{"compound": "SiO2(101) (α-cristobalite, 4.9 single silanols/nm²)", "system": "band of the antisymmetric deformation of CH3 bonded to N (8 modes per cell) at the reacting site after the step O-SiMe3* + SiH(NMe2)3 → O-SiH(NMe2)2* + SiMe3(NMe2) (earlier: SiMe3(NMe2) binds at O-H and loses NMe2 as HNMe2), 1.6 nm² cell", "method": "rev-vdW-DF2", "remark": "not checked against measurements; the product may have lower forms", "per-cell infrared absorption intensity for light polarized normal to the surface [km/mol]": 19}